Computed values

| formula | space group | functional | result |
|---|---|---|---|
| Ga2O6Sr3 | C2/m, No. 12 | r²SCAN | heat of formation -2.6 eV atom⁻¹ |
| ordered Sc0.25Al0.75N(10-1) | Cm, No. 8 | r²SCAN | surface energy γ 1.9 J/m² |